First-principles data

vanadium(II) fluoride (001) [P42/mnm] (4.9 Å film) was studied in PBE, where its γ_surf equals 0.98 J m-2.
Al3 As4 Ga2 P1 (100) [I-4m2] (8.0 Å film) was studied in PBE (remark: doubtful: it includes the strain energy of another functional's geometry), where its γ_surf equals 0.71 J m-2.
Within vdW-DF-cx, bismuth arsenide (100) [C2/m] (7.2 Å film) (remark: doubtful: it includes the strain energy of another functional's geometry) is found to have a γ_surf of 0.34 J m-2.
C1 N4 Si2 (100) [Aea2] (13.8 Å film) was studied in optB88-vdW (remark: doubtful: it includes the strain energy of another functional's geometry), where its γ_surf equals 1.41 J m-2.
Within PBE, the (100) surface of Hf3Zr2N5 [C2/m] (9.3 Å film) is found to have a γ_surf of 2.41 J m-2.
Within PBEsol, As1 Ga2 P1 (11-20) [P3m1] (5.9 Å film) is found to have a γ_surf of 0.72 J m-2.
The (110) surface of In4Se3 [Pnnm] (9.3 Å film) was studied in TPSS (remark: doubtful: it includes the strain energy of another functional's geometry), where its γ_surf equals 0.29 J m-2.
Within PET-OMat-S (machine-learned potential), the (110) surface of bcc Fe [Im-3m] (11.9 Å film) is found to have a γ_surf of 2.58 J m-2. In experiments on Fe (δ, Im-3m), the mean surface energy is 2.08 J/m² (solid at melting point).
Al4 Ni1 (110) [I4/m] (4.3 Å film) was studied in MACE-MPA-0 (machine-learned potential), where its γ_surf equals 0.98 J m-2.
silica (110) [I-4] (18.8 Å film) was studied in PBE+D3 (remark: doubtful: it includes the strain energy of another functional's geometry), where its γ_surf equals 1.73 J m-2. Experimentally, SiO2 (amorphous) has a mean surface energy of 0.259 J/m² (296 K, surface in air, HF solution calorimetry).
Cd4 Mg1 Se3 Te2 (11-20) [R3m] (4.4 Å film) was studied in MACE-MPA-0+D3(BJ) (machine-learned potential), where its γ_surf equals 0.36 J m-2.
The (10-10) surface of ZrMo2N3 [P6322] (4.3 Å film) was studied in PET-OMAD-S (machine-learned potential), where its γ_surf equals 2.32 J m-2.